Computed values

Calculations on the (100) surface plane of Li-Sr-Bi compound LiSrBi (space group Pnma) (half a plane of Sr termination above Li, Bi, Bi, Li, 2 Sr and Li, from the bulk band edges) with HSE06 hybrid DFT yield an ionization energy of 1.81 eV.
Calculations on the (10-11) surface of LaNi3Al9 (space group R32) (ending in Al over Ni, Al and Al and, on the other side, ending in La over NiAl) with r2SCAN meta-GGA yield a mean surface energy of 1.56 J/m² and a mean tensile surface stress averaged over directions of 1.5 N/m.